| Crystal | System | Method | Remark | Result |
|---|---|---|---|---|
| V_O with added S near the a-SiO2/a-InGaZnO4 interface | z = 0.8 Å into amorphous InGaZnO4, with z = 0 at interface 1 | r2SCAN meta-GGA | one site in one model; a metastable level in HSE06; the glass itself may hold the carrier; includes a wider rearrangement of the stack; an unsure charge correction; the same calculation in HSE06 missed its lab check | (+4/+3) charge transition level above the a-InGaZnO4 VBM 0.87 eV |
| V_O with added S near the a-Al2O3/a-InGaZnO4 interface | z = 1.2 Å into amorphous Al2O3, with z = 0 at interface 1 | TASK | one site in one model; a metastable level in HSE06; the glass itself may hold the carrier; the same calculation in HSE06 missed its lab check | (+2/+1) charge transition level above the a-InGaZnO4 VBM 0.29 eV |
| V_O defect in the interface region of a-HfO2 on a-InGaZnO4 | 2.7 Å deep in the a-InGaZnO4 layer measured from interface 1, bonded to 1 Ga, 1 In and 1 Zn | HSE06 hybrid DFT | one site in one model; one charge is only metastable; the glass itself may hold the carrier; a lower structure may be missing; this method missed its lab check | (+2/+1) charge transition level above the a-InGaZnO4 VBM 2.99 eV; EC − Et (+2/+1, a-InGaZnO4) -0.37 eV; (+2/+1) charge transition level above the a-HfO2 VBM 2.74 eV; EC − Et (+2/+1, a-HfO2) 2.81 eV; (+2/0) charge transition level above the a-InGaZnO4 VBM 2.72 eV; EC − Et (+2/0, a-InGaZnO4) -0.10 eV |